| Formula | Symmetry | System | Method | Mean outward relaxation of the nearest neighbours around the defect [Å] | Maximum host-atom displacement Δr_max [Å] |
|---|---|---|---|---|---|
| intermetallic ZrAu6Ag | C2/m, No. 12 | neutral silver vacancy defect, 32-atom supercell | r²SCAN | -0.046 | 0.087 |